crystal; system; method; IAO-derived charge on the silver atom [e]; intrinsic atomic orbital charge on the ethylenediamine ligand [e]; IAO partial charge of the OH ligand [e]; partial charge on the most positive H atom from intrinsic atomic orbital analysis [e]
aqueous [Ag(C₂H₈N₂)(OH)] complex; "distorted T-shaped, singlet, ligand bound by 2 amine N; ligand, in any protonation state: ethylenediamine"; ωB97M-V/SMD//B3LYP-D4 with no outer waters; 0.63; 0.19; -0.82; 0.362